DFT results

Task: estimate the DFT (PBEsol) result for MgZn5O6 (space group Cm) (-2% uniaxial strain along [100]).
Answer: maximum first-shell bond length around zinc 1.988 Å and mean ε_trans 0.712 %

Task: estimate the MACE-MPA-0 (machine-learned potential) result for ZrSiC2 (space group P3m1) (P3m1 order with 12% unlike pairs).
Answer: relative energy E_rel (reference: P63mc ordering) -209.3 meV atom⁻¹